Compound & Case & Functional & Remark & 2D stress along the metal-oxygen chain axis (positive if tensile) [N/m] & 2D stress along the halogen-bridged axis (positive if tensile) [N/m] \\
\hline
an NbOI2-type monolayer of NbOCl2 & at +4% strain along the metal-oxygen chain axis with the other axis held, relaxed from a polar start & r2SCAN & not checked against measurements & 2.98 & 0.24 \\
single-layer NbOBr$_{2}$ with the NbOI$_{2}$-type structure & biaxially strained by +4%, initialized in a polar state and then relaxed & LDA & not checked against measurements & 3.85 & 2.72 \\